formula & space group & system & method & remark & result \\
\hline
α-aluminum(III) oxide & - & Ir$_{Al}$, net spin 3 μB at charge +3 and 2 μB at charge +2 & r²SCAN & one charge would lose its carrier to a band; such values missed their lab check & accepting-mode phonon energy ħΩ for charge state +3, along the +3/+2 configuration coordinate 63 meV; Franck–Condon shift d$_{FC}$ in charge state +2, from the geometry of charge state +3 0.82 eV; Huang–Rhys S of the final charge state +2 after a vertical transition at the geometry of charge state +3 10; accepting-mode phonon energy ħΩ for charge state +2, along the +3/+2 configuration coordinate 67 meV; emission FWHM at 0 K for electron capture in charge state +3 0.63 eV \\
gaseous GaF3(NHMe2) & - & name: (dimethylamine)trifluorogallium & binary-encounter-Bethe (BEB) theory on Hartree-Fock orbitals with an ωB97M-V threshold & not checked against measurements & electron-impact TICS at 100 eV 12.1 Å²; electron-impact TICS at 200 eV 10.8 Å²; electron-impact TICS at 500 eV 7.05 Å²; electron-impact TICS at 1000 eV 4.50 Å² \\
amorphous InGaO_x (In/Ga = 1/1) & - & Ga atom (bonded to 4 O; 3.09 Å from the defect) at an O vacancy holding one H (charge -1; as H on metal; the missing O was bonded to 3 In; nearest metals In at 1.6 Å, In at 2.1 Å, Ga at 3.1 Å, In at 3.5 Å and In at 3.6 Å) & LAK on r2SCAN geometries & such values missed their lab check; a learned potential made the glass; it may ionize in a larger cell; metals trap two of the electrons, and in HSE06 such forms are almost never as stable as charge +1 & C_Q(⁷¹Ga) 18.8 MHz \\
the aqueous cleavage of the Si-O bond of Si(OH)F2-OH by HF with H3O⁺ & - & 3 further explicit waters, etchant at 1 mol/L, its parts already together, associative path & ωB97M-V/SMD//B3LYP-D4 & this method missed its lab check & relative electronic energy of the pre-reactive complex (separated reactants set to zero) -36.6 kJ mol⁻¹; electronic energy of the Si–F bond-forming first transition state with respect to the separated reactants -21.6 kJ mol⁻¹; electronic energy of the first intermediate (adduct) relative to the separated reactants -60.2 kJ mol⁻¹; electronic energy of the second transition state (hydrogen transfer) with respect to the isolated reactants -45.8 kJ mol⁻¹; electronic energy of the addition intermediate Int2 relative to the separated-reactant asymptote -68.5 kJ mol⁻¹; electronic energy of TS3 (Si-O bond cleavage) relative to the separated reactants -49.8 kJ mol⁻¹ \\
a-SiO$_2$ slab with 4.1 surface OH per nm² & - & reaction O-H* + MoF6 → O-MoF5* + HF at a full inhibitor layer of trimethoxy(propyl)silane (bound by Si(nPr)(OMe)3 + H* → SiC5H13O2* + CH4O; 2.8 per nm²), less one molecule per cell,, 1.45 nm² cell & HSE06-D3(BJ)//r2SCAN+rVV10 & not checked against measurements; one patch of a glass that a learned potential made; the slab has a lower form & ΔE$_{TS}$ (vs. separated reactants) 0.60 eV; transition-state energy relative to the adsorbed state 1.14 eV; ΔE$_r$ for forming the adsorbed products from the non-interacting reactants -0.06 eV; reaction energy from the separated reactants to the separated products -0.24 eV \\
ZrZn & Pm-3m & - & rev-vdW-DF2 & not checked against measurements & ΔG$_f$(200 °C), harmonic approximation -0.275 eV atom⁻¹; ΔG$_f$(300 °C), harmonic approximation -0.270 eV atom⁻¹; ΔG$_f$(400 °C), harmonic approximation -0.265 eV atom⁻¹ \\
amorphous Si$_3$N$_4$ with F and NH surface densities of 4.3 and 4.3 nm⁻², respectively & - & reaction MoF6 → MoF5* + F* (opening one of the surface's Si-N bonds), 1.16 nm² cell & HSE06-D3(BJ)//r2SCAN+rVV10 & not checked against measurements; its edge-sharing tetrahedra may be unusually reactive; one patch of a glass that a learned potential made; the slab has a lower form & ΔE$_r$ for forming the adsorbed products from the non-interacting reactants -1.17 eV \\
amorphous SiO$_2$ network averaging 1/6 OH group per Si atom (model stoichiometry Si$_{36}$O$_{75}$H$_6$) & - & one Ne atom, at one cell's bottleneck, in a ring of 7 Si and 7 O atoms, centred 2.15 Å from the nearest atom of the undisturbed glass, closest contact Ne to O 2.52 Å & rev-vdW-DF2 on r2SCAN+rVV10 geometries & not checked against measurements; the glass is a bond-switching model & E$_a$ for permeation (highest transition state on the easiest route through the glass vs. the free gas) 0.34 eV; activation energy for diffusion, from the most stable site to the top of the easiest path through the glass 0.44 eV \\